| Compound | Space group | Case | Theory | Atomic volume [Å3/atom] |
|---|---|---|---|---|
| La2Hf2O5Se2 | #139 | ε_biax = +0.75% in the (001) plane | PBEsol | 18.2 |